Computed values

Sr2BiNbO6 in P4/mmm / PBE / ΔHf -2.24 eV atom⁻¹
ordered W₀.₅Mo₀.₅O₃ in Cmcm, no. 63, ordered Cmcm structure with 67% unlike-atom pairs / SCAN (remark: doubtful: it includes the strain energy of another functional's geometry) / ΔHf -2.17 eV atom⁻¹
ordered Cs₀.₅Rb₀.₅Au in P4/mmm, no. 123 / PBE / ΔHf -0.30 eV atom⁻¹
CeAuSn in P63mc / PBE+D3 (remark: doubtful: it includes the strain energy of another functional's geometry) / ΔHf -0.71 eV atom⁻¹
Sc₂TlBi₃ in P6̄m2, no. 187 / PET-OMat-S (machine-learned potential) / ΔHf -0.26 eV atom⁻¹
GePbCSn in P-4m2 / PET-OMat-S (machine-learned potential) / ΔHf 0.77 eV atom⁻¹
Zn₂Hg₂Se₃Te in Pm, no. 6 / PBE (remark: doubtful: it includes the strain energy of another functional's geometry) / ΔHf -0.37 eV atom⁻¹
ReTe₂ in Pa3̄, no. 205 / LDA (remark: doubtful: it includes the strain energy of another functional's geometry) / ΔHf 0.20 eV atom⁻¹
HfTa₅C₆ in C2/m, no. 12 / PBEsol (remark: doubtful: it includes the strain energy of another functional's geometry) / ΔHf -0.74 eV atom⁻¹
ordered Zr₀.₂₅Ti₀.₇₅S₂ in P4̄m2, no. 115 / rSCAN (remark: doubtful: it includes the strain energy of another functional's geometry) / ΔHf -1.41 eV atom⁻¹
Rb₂Pd₃S₄ in Fddd, no. 70 / PBEsol / ΔHf -0.77 eV atom⁻¹
NaCoGe₂O₆ in C222, no. 21 / PBE+U / ΔHf -1.84 eV atom⁻¹
Mn₂GaAlGe₂ in P4mm, no. 99 / PBEsol / ΔHf -0.19 eV atom⁻¹
CdCoTe₂ in R3m, no. 160 / LDA (remark: not the ground state) / ΔHf 0.19 eV atom⁻¹
HfPtS₄ in P3m1, no. 156 / r2SCAN+rVV10 / ΔHf -1.19 eV atom⁻¹
rock-salt PbSe / rev-vdW-DF2 / ΔHf -0.57 eV atom⁻¹; vs observed: formation enthalpy -102.9 kJ/mol (298 K)